1T-silicon ditelluride (P-3m1), +3% strain along the [11-20] axis, no transverse cell relaxation by HSE06+D3(BJ) (remark: doubtful: the k-mesh, or the interpolation on it, may be too coarse) → density of states within about 0.2 eV of the Fermi energy 0.331 states/eV per atom, mean Fermi speed 4.723 10⁵ m/s
MnCo2Pt9 (P4/mmm) by DFT (r2SCAN) → V/N 14.6 Å3/atom
Ga4AlInN6 (R3) by r²SCAN+rVV10 → electron band mass 0.18 m₀
Hf3PtSe8 (P-3m1), -4.5% biaxial strain in the (0001) plane by r²SCAN+D3(BJ) → lattice parameter along the a axis 3.564 Å, length of lattice vector c 24.76 Å, volumetric mass density 8.304 g cm⁻³, ⟨d_NN⟩ 2.590 Å, smallest first-neighbour distance of hafnium 2.625 Å, d_max from Hf to its first coordination shell 2.625 Å